Calculated properties

| formula | case | theory | Si-H distance in the transition state (breaking bond) [Å] | magnitude of the transition state's imaginary frequency (rigid slab) [cm-1] | net Bader charge on the adsorbate in the transition state [e] | zero-point correction to the forward barrier [eV] |
|---|---|---|---|---|---|---|
| dissociation of adsorbed SiH2Cl2 into SiHCl2* and H* on the Co/Si-terminated (100) surface of CoSi at an EtCp precoverage of 1.9 nm⁻² | surface cell area 1.56 nm² | rev-vdW-DF2 | 2.59 | 477 | -0.45 | -0.06 |